First-principles data

[WC] RuCo2Pt3Ni2 (No. 99): theoretical band gap = 0.00 eV